Within r2SCAN, oxygen vacancy with 2 incorporated hydrogen atoms near the interface of amorphous Al2O3 on amorphous InGa3Zn2O8 (distance from interface 1 into the amorphous Al2O3: 1.2 Å) (remark: one site in one model; a nearby site is lower; a lower state of another sort isn't counted; includes a wider rearrangement of the stack; a lower structure may be missing; not checked against measurements) is found to have an interstitial-H binding energy (positive if bound) relative to 2 separate H_i 4.1 Å into amorphous Al2O3, Fermi energy at the a-InGa3Zn2O8 CBM of 0.11 eV.